Calculated properties

Compound & Symmetry & Functional & Remark & ΔE_mix vs. P3m1 NiCo2Pd and P3m1 NiCo2Pt [meV/atom] \\
\hline
Ni2Co4PdPt & Pm & HSE06 & doubtful & -51.85 \\